Computed values

Q: What does GGA-PBEsol give for Mg substituting for Cu at the Σ5 (210)[001] symmetric tilt grain boundary in fcc Cu (one Mg atom per 0.14 nm² of boundary, pulled along its normal at 0 K with the lateral lattice held, 30-site bicrystal 3.6 Å across at its narrowest with boundaries 12 Å apart, strain counted from the clean bicrystal's length, tension positive)?
A: The normal stress σ at a strain of 0% is -6.6 GPa, the normal stress σ at a strain of 3% is -0.8 GPa, the normal stress σ at a strain of 6% is 4.1 GPa, the normal stress σ at a strain of 9% is 8.3 GPa, the normal stress σ at a strain of 12% is 11.4 GPa and the normal stress σ at a strain of 15% is 12.9 GPa.